## Ti3Al [P63/mmc], pressure: 1.5 GPa
PET-OMAD-S (machine-learned potential) results
lowest zone-center optical phonon frequency (negative if imaginary): 69.91 1/cm

## K3OI [Pm-3m], pressure: 6 GPa
GW (G₀W₀@PBEsol) results
theoretical lowest direct band-gap energy E_dir: 3.067 eV